Calculated properties

When an O vacancy in Sr6YRhB6O18 [No. 148] (site (0.01, 0.26, 0.19), multiplicity 18, Wyckoff letter f) is calculated with r2SCAN with HSE06 band edges (remark: further charges may be stable), the no. of unpaired electrons for defect charge +2 is 0.00, the no. of unpaired electrons for defect charge +1 is 1 and the no. of unpaired electrons for defect charge 0 is 0.00.
We ran r²SCAN on a dilute solid solution of gallium in Pd2Y3Si3 [No. 63] (remark: it replaces Si) and found that its enthalpy of solution at saturation is 0.11 eV and its solute relaxation volume is 3.3 Å³ per solute atom.